Simulation summary

Al3Ga5N8 (Cm, no. 8), +0.75% uniaxial strain along [001] by DFT (PBEsol) -> volume 11.1 Å³ per atom